DFT results

At the optB88-vdW//rev-vdW-DF2 level, the reaction N2O* → N2* + O* on Mo(110) precovered with 1.7 C6H6 per nm² (1.75 nm² cell) (remark: not checked against measurements; an adsorbed state may be short-lived; it may split as it lands) shows a reaction energy (each species adsorbed separately) of -3.19 eV.

At the rev-vdW-DF2 level, the band of the Si-O stretch of O bonded to Hf and Si (one mode per cell) at the reacting site after the step O-H* + Si(nPr)Cl3 → O-Si(nPr)Cl2* + HCl on hydroxylated (-111)-oriented monoclinic HfO2 surface with 2.3 × 10¹⁴ terminal and 2.3 × 10¹⁴ bridging OH per cm² (1.3 nm² cell) (remark: not checked against measurements; the product may have lower forms) shows an infrared intensity (per cell, field normal to the surface) of 83 km/mol.

According to r2SCAN+rVV10, the band of the O-H stretch of hydrogen-bonded OH bonded to Si (the higher in wavenumber of 2 such; one mode per cell) at the reacting site before the step O-H* + SiMe3(NMe2) → O-SiMe3* + HNMe2 on α-quartz SiO2(0001) with 9.7 geminal silanols per nm² (1.4 nm² cell) has a mean length of the stretching bonds of 0.975 Å, a Cartesian force constant between the bond's two atoms (along the bond) of 44.0 eV/Å² and a hydrogen-bond length from H to O of 2.03 Å.

According to HSE06//r2SCAN+rVV10, OH/H-terminated GaN(10-10) (OH on every top Ga, H on every top N) with 8.1 HF nm⁻² adsorbed (0.99 nm² cell) (remark: a rebuilt layer, which a real surface needn't reach) has a highest occupied level of the slab's upper half (relative to vacuum) of -5.90 eV and a lowest unoccupied level of the slab's upper half (relative to vacuum) of -2.12 eV.

According to HSE06-D3(BJ) on r2SCAN+rVV10 geometries, a parallel heterobilayer of CdCl2 on SnSe2 in the AbC CaB stacking (sites lettered from the bottom, anions in capitals, strained to a common lattice) (remark: not checked against measurements; sensitive to the layer spacing, which this method didn't relax) has an energy relative to AbC AbC stacking of 86.79 meV per unit cell.

According to RPBE//rev-vdW-DF2, the elementary step SiCl4* → SiCl3* + Cl* on the Cp-precovered (3.4 per nm²) Si-terminated CoSi2(111) surface (1.49 nm² cell) (remark: the barrier may be too high, as the path starts above the reactants' lowest state; the surface itself rearranges; the layer rearranges into a higher form than its reference, and a lower one may exist; the search may have missed a lower arrangement of the layer; the barrier may be too low, as DFT didn't follow the whole path) has an energy of the transition state relative to the gas-phase reactant of 2.32 eV.

At the r²SCAN level, In2O3 (Ia-3) doped with fluorine to 4.8×10²⁰ cm⁻³ (1.04% of the oxygen sites) (periodic array of neutral dopants, at the undoped r2SCAN lattice) (remark: not checked against measurements) shows a change from spin-orbit coupling in the Fermi level's depth in the band (undoped host with as many electrons in rigid bands) of -0.001 eV.

According to DD-PBE0 on HSE06 geometries, Ru_{Zr} in monoclinic zirconia (charge -1, spin 1/2, about C1 symmetry, nucleus: Zr with 7 O at 2.05 to 2.27 Å, 3.17 Å from the atom with the most spin) has a net spin on the atom (in its Voronoi cell) of 0.001 electrons.

According to rev-vdW-DF2//r2SCAN+rVV10, the reaction N-H* + TaCl5 → N-TaCl4* + HCl (first ligand exchange) on NH2/NH-terminated β-Si3N4(0001) (6.0 NH2 nm⁻², 6.0 NH nm⁻²) (1.50 nm² cell) (remark: not checked against measurements) has an adsorption energy before reaction (negative if bound) of -1.34 eV.

At the HSEsol level, the Si_{Al}–Mg_{Al} center in θ-alumina in C2/m, No. 12 (in its lowest form at each charge) (remark: not checked against measurements) shows a relaxation volume (charge 0) of 2.9 Å³, a slope of the formation energy with tensile biaxial strain in the (001) plane (charge 0) of -86 meV/% and a slope of the formation energy with tensile strain under uniaxial stress along [100] (charge 0) of -28 meV/%.

At the r2SCAN with HSE06 band edges level, Au_{La} in hexagonal lanthanum oxide (remark: spin-orbit coupling matters here, and is left out; less sure for a partly filled d or f shell; r2SCAN misplaces the host's 4f levels; the carriers may be the host's own; a charge may not be stable; the host's gap may be too narrow) shows a transition level above valence band (+4/+3) of 0.45 eV, a transition level below conduction band (+4/+3) of 4.84 eV, a transition level above valence band (+3/+2) of 0.72 eV, a transition level below conduction band (+3/+2) of 4.56 eV, a transition level above valence band (+2/0) of 1.17 eV and a transition level below conduction band (+2/0) of 4.12 eV.

According to harmonic transition-state theory on rev-vdW-DF2, the reaction chd* → cyclo[CH2CHCHCHCHCH]* + H* on Ru(0001) precovered with 5.9 Cl per nm² (1.02 nm² cell, chd: 1,3-cyclohexadiene) (remark: this method missed its lab check on clean surfaces' barriers; any barrier to entering the layer is left out) has a log10 of the reaction probability per collision from the gas (300 °C, if the layer doesn't block it) of 0.0.

At the PBEsol on HSE06 geometries level, the O_{i}–Si_{Hf} center in ordered Hf0.5Zr0.5O2 in Pc, No. 7 (polar orthorhombic phase, Hf and Zr in alternate (001) planes, charge -1, spin 1/2, about C1 symmetry, nucleus: Zr with 8 O at 2.13 to 2.45 Å, 2.29 Å from the atom with the most spin) (remark: this charge is never the stable one) shows a quadrupole coupling eQVzz/h of ⁹¹Zr of -34.0 MHz and a net spin on the atom (in its Voronoi cell) of -0.008 electrons.